First-principles data

compound	space group	system	method	remark	energy of substitution [eV]
hexagonal GST-147	P-3m1, No. 164	Ni substitutional on Ge (Ni_Ge), on 1 of 4 sublattice sites	LDA	doubtful: it includes the strain energy of another functional's geometry	1.66
monoclinic Ga₂SeTe₂	Cc, No. 9	P substitutional on Se (P_Se), on 1 of 6 sublattice sites	MACE-MPA-0 (machine-learned potential)	-	1.69
Cd3HgZnS5	P1	Ga substituting for Cd (site 1 of 3), 1 in 9	PET-MAD-S 1.6 (machine-learned potential)	-	0.20
brownmillerite dicalcium aluminate	-	Cu substitutional on Ca (Cu_Ca), on 1 of 8 sublattice sites	LDA	doubtful: it includes the strain energy of another functional's geometry	6.38
monoclinic Ru₂NiCuAl₄	Cm, No. 8	Pt substitutional on Ni (Pt_Ni), on 1 of 4 sublattice sites	r2SCAN	-	-0.85
tetragonal Sr₂Au	I4/mcm, No. 140	Cu substitutional on Au (Cu_Au), on 1 of 8 sublattice sites	HSE06	doubtful: it includes the strain energy of another functional's geometry	1.51
monoclinic RuNi₄Si₁₀	C2/m, No. 12	Pt substitutional on Ni (Pt_Ni) (site 2 of 2), on 1 of 12 sublattice sites	LDA	doubtful: it includes the strain energy of another functional's geometry	-0.06
Mg2Cd4Se5Te	P1	As substituting for Se (site 5 of 5), 1 in 20	r²SCAN+D3(BJ)-ATM	doubtful: it includes the strain energy of another functional's geometry	2.53
rhombohedral CaMnIn₄Se₈	R3m, No. 160	As substitutional on Se (As_Se) (next to 4 In), on 1 of 16 sublattice sites	MACE-MPA-0 (machine-learned potential)	-	1.01
monoclinic Cd₃SeTe₂	Cm, No. 8	As substitutional on Te (As_Te) (site 3 of 4), on 1 of 12 sublattice sites	LDA	doubtful: it includes the strain energy of another functional's geometry	1.36
delta-Al₃Ni₂	P-3m1, No. 164	Co substitutional on Ni (Co_Ni), on 1 of 18 sublattice sites	HSE06	-	0.95
hexagonal TaNb₂CN₂	P-6m2, No. 187	W substitutional on Nb (W_Nb) (next to 3 C and 3 N), on 1 of 16 sublattice sites	SOGGA	doubtful: it includes the strain energy of another functional's geometry	1.38
hR24-tungsten triboride	-	C substitutional on B (C_B), on 1 of 24 sublattice sites	PET-MAD-S 1.6 (machine-learned potential)	-	1.49
hexagonal BaNbO₃	P6₃/mmc, No. 194	vanadium substitutional on Nb, on 1 of 8 sublattice sites	HSE06	doubtful: it includes the strain energy of another functional's geometry	-0.58
Ni3Au3Te8	R-3m	Ga substituting for Au (4-fold site), 1 in 6	PET-OMat-S (machine-learned potential)	-	-0.09
rhombohedral GeSb₂Te₄ (GST124)	R3m, No. 160	Ti substitutional on Sb (Ti_Sb) (site 1 of 2), on 1 of 8 sublattice sites	SOGGA11	doubtful: it includes the strain energy of another functional's geometry	-1.28
rhombohedral PtNi₂Si₃	R3m, No. 160	Al substitutional on Si (Al_Si) (site 1 of 3), on 1 of 12 sublattice sites	r²SCAN+SOC	-	-0.63
tetragonal Rh₃Pd	P4/mmm, No. 123	Ru substitutional on Rh (Ru_Rh) (next to 12 Rh), on 1 of 24 sublattice sites	r²SCAN+SOC	doubtful: it includes the strain energy of another functional's geometry	-0.12
cubic TaCo₄Cu	F-43m, No. 216	Li substitutional on Cu (Li_Cu), on 1 of 4 sublattice sites	LDA	doubtful: it includes the strain energy of another functional's geometry	0.01
triclinic ordered PbS₀.₅Te₀.₅	P1, No. 1	Se substitutional on S (Se_S) (site 2 of 3), on 1 of 6 sublattice sites	HSE06	doubtful: it includes the strain energy of another functional's geometry	-0.19
Ti3WZn2	P4/mmm	Au substituting for Zn, 1 in 8	HSE06	-	-0.47
monoclinic Hf₆ZrCN₆	Cm, No. 8	S substitutional on N (S_N) (site 2 of 6), on 1 of 18 sublattice sites	PBEsol	-	2.53
MAX-phase Ta₂GaC	-	Sc substitutional on Ta (Sc_Ta), on 1 of 16 sublattice sites	r2SCAN	-	-0.83
A15 Mo3Sn	Pm-3n	Ir substituting for Sn, 1 in 8	PBEsol	-	-0.31